compound & symmetry & theory & volume [Å³/atom] \\
\hline
CaMgPt3O8 & R3m & LDA & 12.1 \\
trigonal Ga2AlAs3 (gallium aluminum arsenide) & P3m1 & PET-OMAD-S+D3(BJ) (machine-learned potential) & 22.1 \\